First-principles data

C6H6BrCdNO3 (P-1), holes; r2SCAN with spin–orbit coupling (remark: The holes are so heavy that they may hop rather than move in bands, which the calculation assumes); Seebeck coefficient at 900 K (doping 1e+18 per cm³) 805 μV/K; Seebeck coefficient at 900 K (doping 1e+19 per cm³) 607 μV/K; Seebeck coefficient at 900 K (doping 1e+20 per cm³) 408 μV/K; Seebeck coefficient at 900 K (doping 1e+21 per cm³) 208 μV/K
Sr5Nb4O15 (P-3m1), electrons; r2SCAN with spin–orbit coupling; Seebeck coefficient at 900 K (doping 1e+18 per cm³) -784 μV/K; Seebeck coefficient at 900 K (doping 1e+19 per cm³) -586 μV/K; Seebeck coefficient at 900 K (doping 1e+20 per cm³) -389 μV/K; Seebeck coefficient at 900 K (doping 1e+21 per cm³) -199 μV/K
CdZnTe2 (R3m), electrons; HSE06 with spin–orbit coupling; Seebeck coefficient at 900 K (doping 1e+18 per cm³) -367 μV/K; Seebeck coefficient at 900 K (doping 1e+19 per cm³) -184 μV/K; Seebeck coefficient at 900 K (doping 1e+20 per cm³) -73 μV/K
monoclinic CoSi3P3 (P21), free holes; r2SCAN with spin–orbit coupling (remark: The undoped crystal's own electrons and holes change the coefficient by 10 μV/K or more up to 10¹⁸ per cm³ at 900 K, and the second set's often at heavier doping and lower temperature too. Those values hang on the gap, and on giving electrons and holes the same relaxation time. r2SCAN usually makes a gap too narrow. HSE06 gives these bands a gap of 1.87 eV); Seebeck coefficient at 900 K (doping 1e+18 per cm³) 745 μV/K; Seebeck coefficient at 900 K (doping 1e+19 per cm³) 577 μV/K; Seebeck coefficient at 900 K (doping 1e+20 per cm³) 379 μV/K; Seebeck coefficient at 900 K (doping 1e+21 per cm³) 183 μV/K
half-Heusler HoPtSb, conduction-band electrons; HSE06; Seebeck coefficient at 900 K (doping 1e+18 per cm³) -204 μV/K; Seebeck coefficient at 900 K (doping 1e+19 per cm³) -500 μV/K; Seebeck coefficient at 900 K (doping 1e+20 per cm³) -325 μV/K; Seebeck coefficient at 900 K (doping 1e+21 per cm³) -152 μV/K
MgZnTe2 (R3m), holes; r2SCAN with spin–orbit coupling; Seebeck coefficient at 900 K (doping 1e+18 per cm³) 653 μV/K; Seebeck coefficient at 900 K (doping 1e+19 per cm³) 455 μV/K; Seebeck coefficient at 900 K (doping 1e+20 per cm³) 264 μV/K; Seebeck coefficient at 900 K (doping 1e+21 per cm³) 106 μV/K
LiIn(IO3)4 (P-1), electrons; r2SCAN with spin–orbit coupling; Seebeck coefficient at 900 K (doping 1e+18 per cm³) -709 μV/K; Seebeck coefficient at 900 K (doping 1e+19 per cm³) -511 μV/K; Seebeck coefficient at 900 K (doping 1e+20 per cm³) -314 μV/K; Seebeck coefficient at 900 K (doping 1e+21 per cm³) -130 μV/K
hexagonal Ca3Ir(CN)3 (P63/m), free holes; HSE06 with spin–orbit coupling; Seebeck coefficient at 900 K (doping 1e+18 per cm³) 778 μV/K; Seebeck coefficient at 900 K (doping 1e+19 per cm³) 609 μV/K; Seebeck coefficient at 900 K (doping 1e+20 per cm³) 410 μV/K; Seebeck coefficient at 900 K (doping 1e+21 per cm³) 207 μV/K
triclinic C5H8LiNO4 (P1), conduction-band electrons; r2SCAN with spin–orbit coupling (remark: The electrons are so heavy that they may hop rather than move in bands, which the calculation assumes); Seebeck coefficient at 900 K (doping 1e+18 per cm³) -788 μV/K; Seebeck coefficient at 900 K (doping 1e+19 per cm³) -589 μV/K; Seebeck coefficient at 900 K (doping 1e+20 per cm³) -391 μV/K; Seebeck coefficient at 900 K (doping 1e+21 per cm³) -192 μV/K
tetragonal AgHg2AlS4 (I-42m), conduction-band electrons; r2SCAN with spin–orbit coupling (remark: The undoped crystal's own electrons and holes change the coefficient by 10 μV/K or more up to 10¹⁸ per cm³ at 900 K, and the second set's often at heavier doping and lower temperature too. Those values hang on the gap, and on giving electrons and holes the same relaxation time. r2SCAN usually makes a gap too narrow. HSE06 gives these bands a gap of 1.55 eV); Seebeck coefficient at 900 K (doping 1e+18 per cm³) -366 μV/K; Seebeck coefficient at 900 K (doping 1e+19 per cm³) -212 μV/K; Seebeck coefficient at 900 K (doping 1e+20 per cm³) -79 μV/K
tetragonal K2AlF5 (P4/mmm), free holes; HSE06 with spin–orbit coupling (remark: The holes are so heavy that they may hop rather than move in bands, which the calculation assumes); Seebeck coefficient at 900 K (doping 1e+18 per cm³) 835 μV/K; Seebeck coefficient at 900 K (doping 1e+19 per cm³) 637 μV/K; Seebeck coefficient at 900 K (doping 1e+20 per cm³) 438 μV/K; Seebeck coefficient at 900 K (doping 1e+21 per cm³) 238 μV/K
monoclinic CaGeO3 (C2/c), conduction-band electrons; HSE06 with spin–orbit coupling; Seebeck coefficient at 900 K (doping 1e+18 per cm³) -531 μV/K; Seebeck coefficient at 900 K (doping 1e+19 per cm³) -334 μV/K; Seebeck coefficient at 900 K (doping 1e+20 per cm³) -153 μV/K
triclinic Ba2UO2(PO4)2 (P-1), conduction-band electrons; r2SCAN with spin–orbit coupling (remark: The electrons are so heavy that they may hop rather than move in bands, which the calculation assumes); Seebeck coefficient at 900 K (doping 1e+18 per cm³) -797 μV/K; Seebeck coefficient at 900 K (doping 1e+19 per cm³) -599 μV/K; Seebeck coefficient at 900 K (doping 1e+20 per cm³) -400 μV/K; Seebeck coefficient at 900 K (doping 1e+21 per cm³) -196 μV/K
rhombohedral Ba2PCl (R-3m), conduction-band electrons; r2SCAN with spin–orbit coupling; Seebeck coefficient at 900 K (doping 1e+18 per cm³) -651 μV/K; Seebeck coefficient at 900 K (doping 1e+19 per cm³) -456 μV/K; Seebeck coefficient at 900 K (doping 1e+20 per cm³) -263 μV/K; Seebeck coefficient at 900 K (doping 1e+21 per cm³) -100 μV/K
triclinic Ag2S2O7 (P-1), free holes; HSE06 with spin–orbit coupling (remark: The holes are so heavy that they may hop rather than move in bands, which the calculation assumes); Seebeck coefficient at 900 K (doping 1e+18 per cm³) 834 μV/K; Seebeck coefficient at 900 K (doping 1e+19 per cm³) 635 μV/K; Seebeck coefficient at 900 K (doping 1e+20 per cm³) 437 μV/K; Seebeck coefficient at 900 K (doping 1e+21 per cm³) 239 μV/K
tetragonal Ag3InAl2Se6 (I-4), free holes; HSE06 with spin–orbit coupling; Seebeck coefficient at 900 K (doping 1e+18 per cm³) 714 μV/K; Seebeck coefficient at 900 K (doping 1e+19 per cm³) 516 μV/K; Seebeck coefficient at 900 K (doping 1e+20 per cm³) 321 μV/K; Seebeck coefficient at 900 K (doping 1e+21 per cm³) 146 μV/K